First-principles data

* Cl as an interstitial at the interface of NiGe(010) on Ge(001), 1.55×10¹⁴ per cm²: r2SCAN meta-GGA (remark: another sort of site lies lower; a nearly equal site gives another shift; a lone dopant may differ; an idealized interface; this method failed its lab check) impurity energy in bulk NiGe relative to bulk germanium 1.15 eV